Calculated properties

Calculations on the cesium calcium zinc sulfide Cs2CaZn2S4 (space group No. 12) with DFT (PBEsol) yield a V/N of 25.6 Å³/atom.